Calculated properties

According to r2SCAN, Ga2Rh2Ca (P4/nmm, #129) has an interband contribution to ε2 at 3 eV of 8.4 and an interband contribution to ε2 at 5 eV of 4.1.

At the r2SCAN level, Ga4MgYb (P-6m2, #187) shows an interband contribution to ε2 at 3 eV of 25 and an interband contribution to ε2 at 5 eV of 6.9.

According to r2SCAN, IrRhBa2N2 (Pmmm, #47) has an interband contribution to ε2 at 3 eV of 7.1 and an interband contribution to ε2 at 5 eV of 3.8.

At the r2SCAN level, Pt2BiO6 (P-31m, #162) shows an interband contribution to ε2 at 0.5 eV of 17, an interband contribution to ε2 at 0.75 eV of 11, an interband contribution to ε2 at 1 eV of 5.3, an interband contribution to ε2 at 1.25 eV of 2.3, an interband contribution to ε2 at 1.5 eV of 1.6 and an interband contribution to ε2 at 2 eV of 0.87.

According to r2SCAN, HfZrSi (Ima2) has an interband contribution to ε2 at 3 eV of 16 and an interband contribution to ε2 at 5 eV of 8.0.

At the r2SCAN level, IrRu4Y2B4 (Fmmm, #69) shows an interband contribution to ε2 at 3 eV of 13 and an interband contribution to ε2 at 5 eV of 8.6.

At the r2SCAN level, AlGe (Cm, #8) shows an interband contribution to ε2 at 3 eV of 24 and an interband contribution to ε2 at 5 eV of 8.0.

At the r2SCAN level, BaMg2PdGa (P4/mmm) shows an interband contribution to ε2 at 3 eV of 12 and an interband contribution to ε2 at 5 eV of 3.8.